{"compound": "the gas-phase protolysis RuH2(O)F2 + H2 → RuH3(O)F + HF", "method": "r2SCAN-D4 on a saddle from the learned potential OrbMol-v2", "remark": "not checked against measurements; DFT didn't confirm this saddle; a species has a lower, rearranged form", "singlet TS electronic energy with respect to the isolated reactants [kJ mol⁻¹]": 97.6}
{"compound": "gas-phase Rh(hfac)(CO)2 + N2H4 ⟶ Rh(NH2NH)(CO)2 + Hhfac", "system": "Hhfac: hexafluoroacetylacetone (enol), hfac: hexafluoroacetylacetonate", "method": "PW6B95-D3(BJ) on a saddle from the learned potential OrbMol-v2", "remark": "not checked against measurements; DFT didn't confirm this saddle", "relative electronic energy of the singlet TS for step 2 of 2 (separated reactants taken as zero) [kJ mol⁻¹]": 24.4}
{"compound": "gas-phase ligand-exchange reaction Zr(C2H5)Cl3 + Zn(C2H5)2 → Zr(C2H5)2Cl2 + Zn(C2H5)Cl", "method": "r2SCAN-D4 on a saddle from the learned potential OrbMol-v2", "remark": "not checked against measurements; DFT didn't confirm this saddle", "singlet TS electronic energy with respect to the isolated reactants [kJ mol⁻¹]": -17.5}
{"compound": "gas-phase oxidative addition NbHCp2 + SiH4 → NbH2(SiH3)Cp2", "method": "r2SCAN-D4 on a saddle from the learned potential OrbMol-v2", "remark": "not checked against measurements; DFT didn't confirm this saddle", "triplet TS1 electronic energy versus separated reactants, 2-step path [kJ mol⁻¹]": 90.6, "triplet TS2 electronic energy versus separated reactants, 2-step path [kJ mol⁻¹]": 105.8}
{"compound": "the gas-phase oxidative addition CuCp + HCl → CuHCpCl", "method": "r2SCAN-D4 on a saddle from the learned potential OrbMol-v2", "remark": "not checked against measurements; DFT didn't confirm this saddle", "singlet TS electronic energy with respect to the isolated reactants [kJ mol⁻¹]": -98.8}
{"compound": "bimolecular gas-phase insertion step SiCl2 + IrH(CO)4 → Ir(SiHCl2)(CO)4", "method": "ωB97M-V on a saddle from the learned potential OrbMol-v2", "remark": "not checked against measurements; DFT didn't confirm this saddle", "singlet TS electronic energy with respect to the isolated reactants [kJ mol⁻¹]": 117.2}
{"compound": "gas-phase ligand-exchange reaction InF3 + SnCl4 → InClF2 + SnCl3F", "method": "ωB97M-V on a saddle from the learned potential OrbMol-v2", "remark": "not checked against measurements; DFT didn't confirm this saddle", "relative electronic energy of the singlet TS for step 2 of 2 (separated reactants taken as zero) [kJ mol⁻¹]": -93.9}
{"compound": "the gas-phase abstraction SiH(N(CH3)2)3 + F → Si(N(CH3)2)3 + HF", "method": "ωB97M-V on a saddle from the learned potential OrbMol-v2", "remark": "not checked against measurements; DFT didn't confirm this saddle", "saddle-point electronic energy relative to the reactant asymptote on the doublet potential energy surface [kJ mol⁻¹]": -7.6}
{"compound": "gas-phase oxidative addition TaHCp2 + PH3 → TaH2(PH2)Cp2", "method": "PW6B95-D3(BJ) on a saddle from the learned potential OrbMol-v2", "remark": "not checked against measurements; DFT didn't confirm this saddle; strong spin-orbit coupling is left out", "triplet-path TS energy relative to the isolated reactants (electronic, no ZPE) [kJ mol⁻¹]": 141.6}
{"compound": "gas-phase ligand-exchange reaction PtH(CH3)(CO)2 + AlH3 → PtH2(CO)2 + AlH2(CH3)", "method": "PW6B95-D3(BJ) on a saddle from the learned potential OrbMol-v2", "remark": "not checked against measurements; DFT didn't confirm this saddle", "singlet TS electronic energy with respect to the isolated reactants [kJ mol⁻¹]": -52.1}
{"compound": "gas-phase ligand-exchange reaction MoH(O)2Cl + AlH3 → MoH2(O)2 + AlH2Cl", "method": "ωB97M-V on a saddle from the learned potential OrbMol-v2", "remark": "not checked against measurements; DFT didn't confirm this saddle", "relative electronic energy of the singlet TS for step 2 of 2 (separated reactants taken as zero) [kJ mol⁻¹]": -130.5}
{"compound": "gas-phase silyl group transfer between Ta(CH3)3Cl2 and Si2H6 producing Ta(SiH3)(CH3)2Cl2 and SiH3CH3", "method": "ωB97M-V on a saddle from the learned potential OrbMol-v2", "remark": "not checked against measurements; DFT didn't confirm this saddle", "singlet TS electronic energy with respect to the isolated reactants [kJ mol⁻¹]": 129.9}